compound, symmetry, case, theory, result
calcium lanthanum selenide Ca4LaSe5, -, "thin film exposing the (001) face, approx. thickness: 15 Å, orientation: {100} (parent cubic basis), substitution: Mg for outermost Ca", DFT (PBEsol), density of states within about 0.2 eV of the Fermi energy 0.217 states/eV per atom
Ta-Sn compound TaSn2, Fddd, "(010) slab, slab thickness = 9.8 Å", r2SCAN+SOC, density of states within about 0.2 eV of the Fermi energy 0.555 states/eV per atom
Nb-Fe compound Nb8Fe, Fmmm, "(001) slab, slab thickness = 6.8 Å", r2SCAN meta-GGA, density of states within about 0.2 eV of the Fermi energy 1.091 states/eV per atom; DOS spin polarization near EF 4.01 %; largest atomic spin magnetic moment 2.297 Bohr magnetons
Nb-W compound NbW, P4/nmm, "(100) slab, slab thickness = 11.3 Å", DFT-LDA, density of states within about 0.2 eV of the Fermi energy 0.819 states/eV per atom
Pd2NiAu, P4/mmm, -, HSE06 hybrid DFT, density of states within about 0.2 eV of the Fermi energy 0.381 states/eV per atom; DOS spin polarization near EF -44.16 %; largest atomic spin magnetic moment 1.401 Bohr magnetons
TaNi7As2, I4/mmm, "(100) surface, 5.5 Å film", SOGGA, density of states within about 0.2 eV of the Fermi energy 0.805 states/eV per atom
hafnium titanium selenide HfTi2Se, Cmcm, "(010) slab, slab thickness = 14.6 Å", HISS, density of states within about 0.2 eV of the Fermi energy 0.503 states/eV per atom
MgZr, P4/nmm, "(001) surface, 9.5 Å film", r2SCAN+SOC, density of states within about 0.2 eV of the Fermi energy 1.203 states/eV per atom
Ba-Ag-Cu compound Ba2AgCu, P2_1/m, "(010) slab, slab thickness = 6.9 Å", DFT (PBEsol), density of states within about 0.2 eV of the Fermi energy 0.819 states/eV per atom
TiNiSi-type MnCoGe, -, "(010) slab, slab thickness = 7.4 Å", DFT (PBEsol), density of states within about 0.2 eV of the Fermi energy 0.676 states/eV per atom; DOS spin polarization near EF -23.81 %; largest atomic spin magnetic moment 3.370 Bohr magnetons
La-Sc compound La4Sc, -, "thin film exposing the (110) face, approximately 8 Å thick, {100} in cubic notation", vdW-DF-cx, density of states within about 0.2 eV of the Fermi energy 1.648 states/eV per atom
Hf4C2AsS, P-6m2, "(11-20) slab, slab thickness = 5.0 Å", BEEF-vdW, density of states within about 0.2 eV of the Fermi energy 0.553 states/eV per atom
Y-Ni-In compound YNiIn2, Cmcm, "(001) slab, slab thickness = 3.6 Å", r2SCAN meta-GGA, density of states within about 0.2 eV of the Fermi energy 1.083 states/eV per atom
Pd-Au-In compound Pd2Au4In3, -, "thin film exposing the (001) face, thickness ≈ 8 Å, indices referred to the ordered cell, Sn substituted for the outermost In", HSE06 hybrid DFT, density of states within about 0.2 eV of the Fermi energy 0.289 states/eV per atom
Pt-Ni compound Pt2Ni5, I4/mmm, "(001) slab, slab thickness = 12.0 Å", r2SCAN meta-GGA, density of states within about 0.2 eV of the Fermi energy 1.144 states/eV per atom; DOS spin polarization near EF -64.62 %; largest atomic spin magnetic moment 0.851 Bohr magnetons
Sr2O5I, C2, "(001) slab, slab thickness = 11.3 Å", r2SCAN meta-GGA, density of states within about 0.2 eV of the Fermi energy 0.479 states/eV per atom
Sc-Pt-Sn compound Sc2PtSn, P2_1/m, -, HSE06 hybrid DFT, density of states within about 0.2 eV of the Fermi energy 0.127 states/eV per atom
copper aluminum germanide CuAlGe, F-43m, -, TM, density of states within about 0.2 eV of the Fermi energy 0.264 states/eV per atom; Fermi velocity averaged over the Fermi surface 9.594 10⁵ m/s
titanium antimonide Ti5Sb, Cmmm, "(010) slab, slab thickness = 13.0 Å", r2SCAN+SOC, density of states within about 0.2 eV of the Fermi energy 1.426 states/eV per atom
IrPdSi2, Pmc21, "(110) surface, 9.0 Å film", HSEsol, density of states within about 0.2 eV of the Fermi energy 0.299 states/eV per atom
ytterbium gold antimonide YbAuSb, -, "thin film exposing the (10-10) face, ~8 Å thick, outermost Au replaced by Ag", r2SCAN meta-GGA, density of states within about 0.2 eV of the Fermi energy 0.111 states/eV per atom
Hf2ZrCoCu2Al3, Amm2, "(010) surface, 16.7 Å film", HSE12s, density of states within about 0.2 eV of the Fermi energy 0.527 states/eV per atom
Au-Ag-Zn compound Au5AgZn4, P4/mmm, "(110) slab, slab thickness = 4.3 Å", DFT-LDA, density of states within about 0.2 eV of the Fermi energy 0.325 states/eV per atom
Ba-Sc-Au compound BaScAu, P4/nmm, "(101) slab, slab thickness = 12.1 Å", DFT (PBEsol), density of states within about 0.2 eV of the Fermi energy 1.431 states/eV per atom